Compound, Symmetry, Method, Remark, net magnetization [μ_B/atom]
LaMgZn2, Fm-3m, DFT (PBE), -, 0.00
SrPd5Si3, Cmcm, DFT-LDA, -, 0.00
chalcopyrite zinc germanium arsenide, I-42d, rev-vdW-DF2, -, 0.00
Be4As2Te, I-4m2, r²SCAN+rVV10, -, 0.00
BaSi3P2S4, C2, r²SCAN+rVV10, -, 0.00
HoAlS3, R32, r²SCAN+rVV10, 4f moments left out, 0.00
Li2SrSi2, I4/mmm, DFT (PBE), -, 0.00
SrCo2C2, I4/mmm, DFT (r2SCAN), -, 0.00
germanium dichloride, Pnma, DFT (r2SCAN), -, 0.00
Cs2KOsO6, P1, DFT (r2SCAN), the magnetic order is undecided, 0.10
Rb2SrWO5, Cmcm, DFT (r2SCAN), -, 0.00
tellurium trioxide, R-3c, DFT (r2SCAN), -, 0.00